Formula; Symmetry; System; Functional; Result
Cs2PoBrCl5; I4mm; +3% biaxial strain in the (100) plane; r2SCAN; "lattice constant c 11.01 Å; density 3.743 g/cm³; mean distance to the nearest neighbour 2.887 Å; shortest distance from Cl to its first shell of neighbours 2.616 Å; longest distance from Cl to its first shell of neighbours 2.623 Å; strain normal to the (100) plane -1.534 %"
Cu2AgC3N3S3; Cm; -; HSE03; volume 19.6 Å³/atom